Calculated properties

Task: estimate the DFT-PBEsol result for AlBNP (Pmm2).
Answer: calculated E$_g$ 0.00 eV